Computed values

1. monoclinic Ti5Hf2C2N5 (C2/m), neutral Hf monovacancy, 42-site supercell, all Δμ = 0 relative to the elemental phases: TM (remark: doubtful: it includes the strain energy of another functional's geometry) ΔE_f 4.83 eV
2. tetragonal Zr3Ru4Ga (P4/mmm), neutral Ga antisite on the Zr site (8-fold site), 32-site supercell, all Δμ = 0 relative to the elemental phases: PBEsol ΔE_f 0.47 eV
3. orthorhombic Ti2TaW3N6 (Pmm2), neutral Ta antisite on the W site (site 2 of 2), 24-site supercell, all Δμ = 0 relative to the elemental phases: PBEsol ΔE_f -1.70 eV
4. tetragonal CuCo2Te4 (I41/amd), neutral Cu antisite on the Co site, 28-site supercell, all Δμ = 0 relative to the elemental phases: PET-OMat-S (machine-learned potential) ΔE_f 0.73 eV
5. TaWMo2N4 (P-3m1), neutral H interstitial, 32-atom cell, from the pure elements: PBEsol ΔE_f 1.43 eV
6. ZrIrGa5 (P4/mmm), neutral Ir-on-Ga antisite (11-fold site), 28-atom cell, from the pure elements: PET-OMat-S (machine-learned potential) ΔE_f 0.26 eV
7. orthorhombic SrCo2Ga3 (Cmcm), neutral Sr monovacancy, 24-site supercell, all Δμ = 0 relative to the elemental phases: r²SCAN+rVV10 ΔE_f 2.21 eV
8. trigonal BaOsBiO6 (P312), neutral interstitial O, 27-site supercell, all Δμ = 0 relative to the elemental phases: HSE06 (remark: doubtful: it includes the strain energy of another functional's geometry) ΔE_f 0.45 eV
9. orthorhombic Hg3Zn2SeTe4 (Imm2), neutral Zn monovacancy (next to 4 Te), 30-site supercell, all Δμ = 0 relative to the elemental phases: PET-OMat-S (machine-learned potential) ΔE_f 1.87 eV
10. monoclinic InGa2AlAs4 (C2/m), neutral In monovacancy, 32-site supercell, all Δμ = 0 relative to the elemental phases: HSE06 (remark: doubtful: it includes the strain energy of another functional's geometry) ΔE_f 0.97 eV
11. ZrTaSe2Te2 (P-3m1), neutral Te interstitial, 24-atom cell, from the pure elements: rev-vdW-DF2 (remark: doubtful: it includes the strain energy of another functional's geometry) ΔE_f 2.09 eV
12. tetragonal HfMnPd14 (P4/mmm), neutral Hf antisite on the Pd site (site 2 of 5), 32-site supercell, all Δμ = 0 relative to the elemental phases: optB88-vdW (remark: doubtful: it includes the strain energy of another functional's geometry) ΔE_f -3.03 eV